Calculated properties

compound; space group; method; result
RaSn5; No. 191; r²SCAN; "density 7.17 g/cc; formation energy with respect to competing phases 66 meV atom⁻¹; cohesive energy per atom 3.20 eV atom⁻¹; electronic DOS g(EF) 0.48 per eV per atom"
Li2PdCu2; R-3m; GGA-PBEsol; "density 6.47 g/cc; electronic DOS g(EF) 0.33 per eV per atom"
KTa(BO3)2; R-3; HSE; ΔEf -2.66 eV atom⁻¹
Sr2ScAsO6; No. 87; GGA-PBEsol; calculated Eg (direct) 3.38 eV